{"compound": "gas-phase ligand exchange MoH2Cp2 + AlI3 → MoHCp2I + AlHI2", "method": "transition-state theory with Eckart tunneling on ωB97M-V//ωB97X-D3(BJ)", "remark": "not checked against measurements; the pair may be trapped as a complex", "log10 of the rate constant in cm³ molecule⁻¹ s⁻¹ (100 °C, high-pressure limit)": -18.8, "log10 of the rate constant in cm³ molecule⁻¹ s⁻¹ (200 °C, high-pressure limit)": -18.2, "log10 of the rate constant in cm³ molecule⁻¹ s⁻¹ (300 °C, high-pressure limit)": -17.9, "log10 of the rate constant in cm³ molecule⁻¹ s⁻¹ (400 °C, high-pressure limit)": -17.6}
{"compound": "zinc-blende BP", "space_group": "F-43m", "system": "interstitial Mg, charge +2, no free-carrier scattering, 1e20 defects/cm³", "method": "PBEsol (partly with r2SCAN force constants) + T-matrix and Boltzmann transport", "remark": "the same calculation in r2SCAN missed its lab check on dopants that give free carriers; from a small supercell, whose images affect the defect strongly", "mean phonon-defect scattering rate (1.5 THz) [ns⁻¹]": 0.054, "mean phonon-defect scattering rate (2 THz) [ns⁻¹]": 0.18, "mean phonon-defect scattering rate (3 THz) [ns⁻¹]": 1.0, "mean phonon-defect scattering rate (4 THz) [ns⁻¹]": 4.0, "mean phonon-defect scattering rate (6 THz) [ns⁻¹]": 42, "mean phonon-defect scattering rate (8 THz) [ns⁻¹]": 110}
{"compound": "OH⁻ formation via the gas-phase ion-pair process Zr(OH) + e → OH⁻ + Zr⁺ + e", "method": "CCSD(T)//ωB97X-D3(BJ)", "remark": "not checked against measurements; an atom's spin-orbit lowering may be too small", "thermochemical threshold energy at 0 K [eV]": 10.14}
{"compound": "InGaZnO4 in the amorphous phase", "system": "O atom (bonded to 1 Ga and 2 Zn; 2.96 Å from the defect) at an O vacancy holding one H (charge -1; as H on metal; the missing O was bonded to 3 In and 1 Zn; nearest metals Zn at 1.6 Å, In at 1.9 Å, In at 2.4 Å, In at 2.4 Å and Ga at 3.5 Å)", "method": "HSE06 on r2SCAN geometries", "remark": "such values missed their lab check; a learned potential made the glass; metals trap two of the electrons, and in HSE06 such forms are almost never as stable as charge +1", "quadrupole coupling C_Q of ¹⁷O [MHz]": 5.52}
{"compound": "the gas-phase ligand exchange TiF4 + AlH3 → TiHF3 + AlH2F", "method": "ωB97M-V//ωB97X-D3(BJ)", "remark": "not checked against measurements", "reaction enthalpy at 298 K [kJ/mol]": 2.5, "Gibbs energy of reaction at 100 °C and 1 bar [kJ/mol]": -7.2, "Gibbs energy of reaction at 200 °C and 1 bar [kJ/mol]": -9.8, "Gibbs energy of reaction at 300 °C and 1 bar [kJ/mol]": -12.4, "Gibbs energy of reaction at 400 °C and 1 bar [kJ/mol]": -14.9}
{"compound": "gallium monoarsenide (GaAs)", "system": "point defect B_Ga", "method": "DFT-r2SCAN", "Bader charge of the B atom (defect charge 0) [e]": 0.24}
{"compound": "bulk AlF3", "space_group": "R-3c", "system": "etch reaction AlF3(s) + H2(g) → AlHF2(g) + HF(g)", "method": "ωB97M-V//r2SCAN+rVV10", "remark": "only r2SCAN+rVV10 has a lab check's verdict", "overall reaction energy per atom removed [eV]": 4.76}
{"compound": "ZrO2 glass", "system": "one H2O molecule, at the minimum-energy site of one simulation cell, centre 2.34 Å from the closest atom of the guest-free glass, closest contact H···O = 1.57 Å", "method": "r2SCAN on r2SCAN+rVV10 geometries", "remark": "not checked against measurements; a learned potential made the glass; for the intact gas, which may also react with the glass", "solution energy (from the free gas, negative if bound) [eV]": -0.69}
{"compound": "hafnium(III) nitride (HfN)", "space_group": "No. 225", "system": "point defect Al_N, chemical-potential range limited by precipitation of the pure elements or by vacancies forming spontaneously, without other compounds as competing phases", "method": "RPBE on r2SCAN geometries", "remark": "not checked against measurements", "solution energy (Hf-rich, Al from bulk Al) [eV]": 4.91, "solution energy (N-rich, Al from bulk Al) [eV]": 5.67}
{"compound": "4H-SiC (P63mc) doped with indium to 1.0×10²¹ cm⁻³ (2.08% of the silicon sites)", "system": "neutral dopant in a periodic supercell, hexagonal site with 4 C neighbors, undoped r2SCAN lattice parameters, 3m site symmetry, without SOC", "method": "HSE06 on r2SCAN geometries", "remark": "not checked against measurements; another form is close in energy, and other methods may prefer it; its carriers are neither clearly free nor bound", "shift of the conduction band edge on doping (aligned at the host's cores) [eV]": 0.073, "spectral weight kept by the conduction band edge [%]": 97, "share of the conduction band edge on In [%]": 1.2, "spin splitting of the conduction band edge (minority minus majority) [eV]": 0.006}
{"compound": "reaction C2H2* → 2 CH* on Ni/Si-terminated NiSi(010) (axes b < a < c)", "method": "harmonic transition-state theory on RPBE//rev-vdW-DF2", "remark": "the barrier may be too low, as DFT didn't follow the whole path", "log10 of the forward rate constant in s⁻¹ (200 °C)": 0.9, "log10 of the forward rate constant in s⁻¹ (300 °C)": 3.0, "log10 of the forward rate constant in s⁻¹ (400 °C)": 4.5, "log10 of the backward rate constant in s⁻¹ (300 °C, per site at unit coverages)": 2.8, "log10 of the reaction probability per collision from the gas (300 °C)": 0.0}
{"compound": "adsorbed SF6 on bare Ru(0001)", "system": "adsorbed without dissociation, 0.99/nm²", "method": "r2SCAN+rVV10", "remark": "at best metastable, as a reacted form is lower in r2SCAN+rVV10", "deformation energy of the surface [eV]": 0.00, "deformation energy of the adsorbate [eV]": 0.00, "interaction energy of the deformed adsorbate and surface [eV]": -0.31, "nonlocal dispersion term of the adsorption energy [eV]": -0.26}